Calculated properties

crystal & symmetry & method & result \\
\hline
Na$_{3}$CaIn$_{3}$Cl$_{8}$ & R$\bar{3}$m, no. 166 & r2SCAN+rVV10 & ab-plane hole mass 4.2 mₑ; m$_{h}$* along c 0.60 mₑ \\
C$_{10}$H$_{12}$IN$_{5}$O$_{3}$ & P2$_{1}$, no. 4 & r2SCAN+rVV10 & m$_{h}$* (∥ b) 3.7 mₑ; m$_{h}$* along c 3.7 mₑ \\
Sr$_{2}$PtTeO$_{6}$ & C2/m, no. 12 & DFT (r2SCAN) & m$_{h}$* (∥ b) 1.5 mₑ; m$_{h}$* along c 3.7 mₑ \\
KPbAlCl$_{6}$ & P312, no. 149 & r2SCAN+rVV10 & ab-plane hole mass 7.0 mₑ; m$_{h}$* along c 8.4 mₑ \\
InSbBr6 & C2 & r2SCAN+rVV10 & m$_{h}$* at 11° from [101] 1.0 mₑ; m$_{h}$* (∥ b) 3.3 mₑ; m$_{h}$* at 12° from [10$\bar{1}$] 3.4 mₑ \\
Tl$_{2}$BaMoCl$_{8}$ & P2/m, no. 10 & r2SCAN+U+rVV10 & hole effective mass m$_{h}$* at 10° from the (001) normal 1.2 mₑ; m$_{h}$* (∥ b) 3.5 mₑ; hole effective mass m$_{h}$* at 10° from [100] 8.1 mₑ \\
Ca$_{2}$MgI$_{6}$ & P$\bar{3}$1m, no. 162 & r2SCAN+rVV10 & ab-plane hole mass 2.4 mₑ; m$_{h}$* along c 0.42 mₑ \\
BiAsO$_{4}$ & Pmn2$_{1}$, no. 31 & DFT (r2SCAN) & m$_{h}$* (∥ b) 0.71 mₑ; m$_{h}$* (∥ a) 0.72 mₑ; m$_{h}$* along c 1.8 mₑ \\
Sr$_{2}$CuReN$_{4}$ & P2$_{1}$/m, no. 11 & DFT (r2SCAN) & m$_{h}$* at 2° from [101] 1.4 mₑ; m$_{h}$* (∥ b) 3.2 mₑ; m$_{h}$* at 10° from [10$\bar{1}$] 40 mₑ \\
AlTeI & C2/m & r2SCAN+rVV10 & m$_{h}$* (∥ b) 0.39 mₑ; hole effective mass m$_{h}$* at 13° from the (001) normal 2.1 mₑ; hole effective mass m$_{h}$* at 13° from [100] 2.4 mₑ \\
Ca$_{2}$HfZrN$_{4}$ & P2/m, no. 10 & DFT (r2SCAN) & m$_{h}$* (∥ a) 0.42 mₑ; m$_{h}$* (∥ b) 0.42 mₑ; hole effective mass perpendicular to the ab plane 0.98 mₑ \\
Rb$_{3}$K$_{3}$SrI$_{8}$ & R$\bar{3}$m, no. 166 & r2SCAN+rVV10 & ab-plane hole mass 3.0 mₑ; m$_{h}$* along c 4.1 mₑ \\
Sb$_{3}$O$_{4}$Cl & P2/c, no. 13 & DFT (r2SCAN) & m$_{h}$* (∥ b) 2.8 mₑ; hole effective mass m$_{h}$* at 6° from [100] 2.9 mₑ; hole effective mass m$_{h}$* at 6° from the (001) normal 5.6 mₑ \\
Na$_{2}$AmCl$_{6}$ & P4$_{2}$/mnm, no. 136 & r2SCAN+rVV10 & ab-plane hole mass 19 mₑ; m$_{h}$* along c 2.3 mₑ \\
CoCr2TiO6 & R3 & r2SCAN+U & ab-plane hole mass 15 mₑ; m$_{h}$* along c 9.5 mₑ \\
RbBa$_{2}$MnCl$_{8}$ & P$\bar{1}$, no. 2 & r2SCAN+U+rVV10 & hole mass m$_{h}$ at 2° off the b-axis 1.6 mₑ; m$_{h}$* at 10° from [10$\bar{1}$] 27 mₑ; m$_{h}$* at 28° from [111] 29 mₑ \\
RbPbLaCl6 & P-31c & r2SCAN+rVV10 & ab-plane hole mass 19 mₑ; m$_{h}$* along c 20 mₑ \\
TlFe$_{2}$PdBr$_{8}$ & Cm, no. 8 & r2SCAN+U+rVV10 & hole effective mass m$_{h}$* at 4° from [100] 1.9 mₑ; m$_{h}$* (∥ b) 2.8 mₑ; hole effective mass m$_{h}$* at 4° from the (001) normal 5.0 mₑ \\
MnO(SO$_{4}$) & Pnma, no. 62 & r2SCAN+U & m$_{h}$* (∥ a) 0.82 mₑ; m$_{h}$* (∥ b) 20 mₑ \\
BaZnAsF & P4/nmm, no. 129 & DFT (r2SCAN) & ab-plane hole mass 0.35 mₑ \\
C24H32CoN10O10 & P-1 & r2SCAN+rVV10 & hole effective mass m$_{h}$* at 2° from [100] 47 mₑ \\
USeBr & P-1 & r2SCAN+rVV10 & hole effective mass m$_{h}$* at 12° from the (001) normal 5.2 mₑ; m$_{h}$* at 8° from [1$\bar{1}$0] 9.1 mₑ; m$_{h}$* at 15° from [110] 12 mₑ \\
SrCa2MnCl8 & P2/m & r2SCAN+U+rVV10 & m$_{h}$* at 2° from [101] 2.0 mₑ \\
Cs$_{2}$Li$_{2}$PbBr$_{6}$ & C2/m, no. 12 & r2SCAN+rVV10 & effective mass of holes at 2° to the c-axis 1.1 mₑ; m$_{h}$* (∥ b) 1.3 mₑ; hole effective mass at 2° from the a* axis 14 mₑ \\
FrAu2As & Cmcm & r2SCAN+rVV10 & m$_{h}$* (∥ a) 0.39 mₑ; m$_{h}$* along c 0.47 mₑ; m$_{h}$* (∥ b) 12 mₑ \\
Li$_{2}$Yb$_{5}$O$_{4}$(BO$_{3}$)$_{3}$ & P2$_{1}$/m, no. 11 & DFT (r2SCAN) & m$_{h}$* (∥ b) 6.4 mₑ \\
InGa2CrS6 & C2/c & DFT (r2SCAN) & m$_{h}$* normal to the bc plane 0.98 mₑ; m$_{h}$* (∥ b) 3.1 mₑ; m$_{h}$* along c 4.8 mₑ \\
α-LiNH$_{2}$ & - & DFT (r2SCAN) & ab-plane hole mass 4.7 mₑ \\
BaMoO4 & Pnma & DFT (r2SCAN) & m$_{h}$* (∥ b) 1.7 mₑ; m$_{h}$* (∥ a) 11 mₑ; m$_{h}$* along c 12 mₑ \\
Cs$_{2}$NaTlAs$_{2}$ & Ibam, no. 72 & r2SCAN+rVV10 & m$_{h}$* (∥ a) 0.39 mₑ; m$_{h}$* along c 1.0 mₑ; m$_{h}$* (∥ b) 2.7 mₑ \\
Na$_{2}$AgScCl$_{6}$ & R3, no. 146 & r2SCAN+rVV10 & ab-plane hole mass 5.8 mₑ; m$_{h}$* along c 4.5 mₑ \\
Na$_{2}$FeTcF$_{8}$ & Cmmm, no. 65 & r2SCAN+U & m$_{h}$* along c 26 mₑ \\